Computed values

formula, symmetry, case, functional, remark, E_f [eV]
In4Al3As4Sb3, "R3m, no. 160", "neutral vacant Al site (Va_Al) (next to 1 As and 3 Sb), 42-atom simulation cell, with respect to the elemental phases", MACE-MPA-0 (machine-learned potential), -, 2.0
Pt7Cu5, "Pmm2, no. 25", "neutral H in an interstitial position (H_i), supercell size: 36 atoms, chemical potential limit: Cu-rich", PET-OMat-S (machine-learned potential), -, 0.3
In5Ga3Te8, "I4/mmm, no. 139", "neutral antisite Ga on the Te sublattice (Ga_Te) (next to 1 Ga and 5 In), 32-atom simulation cell, with respect to the elemental phases", PET-OMat-S (machine-learned potential), -, 1.0
Ta3Sn, P4/mmm, "neutral Sn-on-Ta antisite (site 1 of 2), 32-atom cell, Sn-rich", LDA, doubtful: it includes the strain energy of another functional's geometry, 0.7
La8AsP3Te4, "R-3m, no. 166", "neutral vacant La site (Va_La) (next to 3 P and 3 Te), 32-atom simulation cell, with respect to the elemental phases", optPBE-vdW, doubtful: it includes the strain energy of another functional's geometry, 3.4
Ga4Te2SeS, -, "neutral Ga vacancy (site 7 of 8) in a sheet, 32-atom cell, from the pure elements", PBEsol+D3, doubtful: it includes the strain energy of another functional's geometry, 2.8
V6MnIn, Pm-3, "neutral V-on-Mn antisite, 32-atom cell, from the pure elements", PBEsol, -, 0.4
cobalt(II) selenide, "P-3m1, no. 164", "neutral interstitial Co (Co_i), supercell size: 36 atoms, chemical potential limit: Co-rich", r²SCAN, doubtful: it includes the strain energy of another functional's geometry, 1.3
Cd4Al6O12Te, I-43m, "neutral Cd interstitial, 46-atom cell, from the pure elements", r2SCAN+rVV10, -, 2.2
TiTaSn4, "I4/mcm, no. 140", "neutral vacant Ta site (Va_Ta), 24-atom simulation cell, with respect to the elemental phases", HSE06, doubtful: it includes the strain energy of another functional's geometry, 1.5
Sc2VRh5B2, "P4/mbm, no. 127", "neutral antisite vanadium on the Rh sublattice (14-fold site), 40-atom simulation cell, with respect to the elemental phases", PBEsol, -, 0.8
TiNbMo2Al12, I4/mmm, "neutral N interstitial, 32-atom cell, from the pure elements", PET-OMat-S (machine-learned potential), -, 0.3
Ag2AlAsS4, "P1, no. 1", "neutral He in an interstitial position (He_i), 32-atom simulation cell, with respect to the elemental phases", r²SCAN, -, 0.6
europium(II) chloride, "Pnma, no. 62", "neutral vacant Cl site (Va_Cl) (3-fold site), supercell size: 24 atoms, chemical potential limit: Eu-rich", r²SCAN, -, 0.5
Cd2ZnS3, "Cm, no. 8", "neutral vacant Zn site (Va_Zn) (site 2 of 2), 36-atom simulation cell, with respect to the elemental phases", r²SCAN, -, 4.6
Ti8C4O3, "C2/m, no. 12", "neutral interstitial C (C_i), 30-atom simulation cell, with respect to the elemental phases", LDA, doubtful: it includes the strain energy of another functional's geometry, -1.8
K2NaInBr4, P2/m, "neutral Na vacancy, 32-atom cell, from the pure elements", PBEsol, -, 2.9
Rh3Ga4, R-3m, "neutral Ga vacancy (11-fold site), 28-atom cell, Rh-rich", HSE06, doubtful: it includes the strain energy of another functional's geometry, 1.0
In3GaP4, "I-42m, no. 121", "neutral interstitial In (In_i), 32-atom simulation cell, with respect to the elemental phases", SevenNet-0 (machine-learned potential), -, 2.5
Pt11In5, "P2/m, no. 10", "neutral vacant Pt site (Va_Pt) (site 6 of 7), supercell size: 32 atoms, chemical potential limit: Pt-rich", HSE06, doubtful: it includes the strain energy of another functional's geometry, 1.3
Cu5AlP, "P4/mmm, no. 123", "neutral vacant Cu site (Va_Cu) (12-fold site), 28-atom simulation cell, with respect to the elemental phases", PBEsol, -, 0.8
Cd3Hg3S5Se, "P1, no. 1", "neutral vacant Cd site (Va_Cd) (site 3 of 3), 36-atom simulation cell, with respect to the elemental phases", PBEsol, -, 3.5
double perovskite LiLa2RuO6, -, "neutral H in an interstitial position (H_i), 40-atom simulation cell, with respect to the elemental phases", r²SCAN, not the ground state, 0.0
Ta2W2S3Se5, "P3m1, no. 156", "neutral vacant Se site (Va_Se) (site 1 of 5), 48-atom simulation cell, with respect to the elemental phases", r2SCAN+SOC, doubtful: it includes the strain energy of another functional's geometry, 3.3
IrBiSb, "P-1, no. 2", "neutral antisite Ir on the Sb sublattice (Ir_Sb), 36-atom simulation cell, with respect to the elemental phases", MACE-MPA-0 (machine-learned potential), -, 3.0
YNiAl4, "P21/m, no. 11", "neutral vacant Ni site (Va_Ni), 24-atom simulation cell, with respect to the elemental phases", r²SCAN, -, 2.2
Ba6PtS5, "C2/m, no. 12", "neutral vacant Ba site (Va_Ba) (site 2 of 2), 36-atom simulation cell, with respect to the elemental phases", r²SCAN, -, 7.8
Sr3Bi2Se6, "R-3m, no. 166", "neutral antisite Sr on the Bi sublattice (Sr_Bi), 33-atom simulation cell, with respect to the elemental phases", PET-OMat-S+D3(BJ) (machine-learned potential), -, -2.9
ZrInSn, "Cmcm, no. 63", "neutral vacant In site (Va_In), 36-atom simulation cell, with respect to the elemental phases", HSE06, doubtful: it includes the strain energy of another functional's geometry, 1.3
TiTa2Mo5, "I4/mmm, no. 139", "neutral antisite Ti on the Ta sublattice (Ti_Ta), 32-atom simulation cell, with respect to the elemental phases", PET-OMAD-S (machine-learned potential), -, 0.2
Hg5O4Br2, "Ibam, no. 72", "neutral vacant O site (Va_O), 44-atom simulation cell, with respect to the elemental phases", PBEsol, -, 1.1
LaPd4Ag2, "I4/mmm, no. 139", "neutral antisite Ag on the Pd sublattice (Ag_Pd), 28-atom simulation cell, with respect to the elemental phases", PBEsol, -, 0.3